crystal, space group, system, method, remark, energy relative to the I-4 order [meV/atom]
LiAgIn2Se4, Ama2, -, HSE06 hybrid DFT, doubtful: it includes the strain energy of another functional's geometry, 52.68
HgZnSn2Sb4, "Ama2, no. 40", -, HSE06 hybrid DFT, doubtful: it includes the strain energy of another functional's geometry, 29.22
LiCuAlGaSe4, "Aem2, no. 39", -, PBEsol+D3(BJ), doubtful: it includes the strain energy of another functional's geometry, -0.491
InGa2AlSb4, "Fmm2, no. 42", -, SevenNet-l3i5+D3(BJ) (machine-learned potential), -, 0.548
AuAlSnSe4, "P1, no. 1", -, DFT-LDA, doubtful, 34.53
Cd2SnSiAs4, "Fmm2, no. 42", -, r2SCAN0, doubtful: it includes the strain energy of another functional's geometry, 64.27
AgLiWO4, "C2, no. 5", C2 ordering, DFT (PBEsol), -, 258.4
CsRb2ReO4, "P-42_1m, no. 113", -, r2SCAN meta-GGA, -, -3.501
CuHg2GaS4, "Aem2, no. 39", -, BEEF-vdW, doubtful: it includes the strain energy of another functional's geometry, 6.385
NaBaAgHfS4, "P-42c, no. 112", -, optB88-vdW, doubtful: it includes the strain energy of another functional's geometry, 5.377
Zn2SnGeAs4, "Aem2, no. 39", -, r2SCAN meta-GGA, -, 27.96
Zn4SeSTe2, Fmm2, -, DFT (PBEsol), -, 17.29
Cd4SeSPo2, "Ama2, no. 40", -, HSE06 hybrid DFT, -, 10.97
Ag2CuNTe4, "P-42_1m, no. 113", -, HSE06 hybrid DFT, doubtful: it includes the strain energy of another functional's geometry, 2.965
Ag2InAsS4, "Ama2, no. 40", -, DFT (PBEsol), "doubtful: the cells may differ in a second way, such as a distortion that only some of them made, so their differences needn't come from the stated change", -19.68
SnGeSi6, "P1, no. 1", -, DFT-LDA, doubtful: it includes the strain energy of another functional's geometry, -1.554
MgBeSnPbAs4, "C2, no. 5", C2 ordering, SCAN0, doubtful: it includes the strain energy of another functional's geometry, -4.940
MgAg2SnTe4, "Aem2, no. 39", -, HSE06 hybrid DFT, -, 7.114
Mg4SeSTe2, "P1, no. 1", -, HSE06 hybrid DFT, -, 14.34
Ag2SbGaSe4, "Ama2, no. 40", -, r2SCAN meta-GGA, -, 21.23
AgCuZnSnSe4, P1, -, r2SCAN meta-GGA, -, -4.105
NaAgIn2Se4, "Fmm2, no. 42", -, HSE06 hybrid DFT, doubtful: it includes the strain energy of another functional's geometry, 16.37
BeCu2SnSe4, "Aem2, no. 39", -, HSE06 hybrid DFT, doubtful: it includes the strain energy of another functional's geometry, 88.38
MgY2Se4, "Fmm2, no. 42", -, DFT (PBEsol), doubtful: a label or description may not fit the structure that was computed, -199.6
Li2TlGaSe4, "Ama2, no. 40", -, r2SCAN meta-GGA, doubtful: it includes the strain energy of another functional's geometry, 33.25
CdHgZn2S4, "Fmm2, no. 42", -, r2SCAN meta-GGA, -, 12.33
Li2InBS4, "Fmm2, no. 42", -, HSE06 hybrid DFT, doubtful: it includes the strain energy of another functional's geometry, 29.46
Cu2ZnGeS4, "Aem2, no. 39", -, revM06, doubtful: it includes the strain energy of another functional's geometry, 10.20
MgCdGe2As4, P1, -, HSE06 hybrid DFT, -, 0.425
Al4Si2SeS, P1, -, r2SCAN meta-GGA, -, 43.65
Li2BeSiTe4, "Fmm2, no. 42", -, HSE06 hybrid DFT, doubtful: it includes the strain energy of another functional's geometry, 48.47
BeZnGe2N4, "Ama2, no. 40", -, HSE06 hybrid DFT, -, 70.95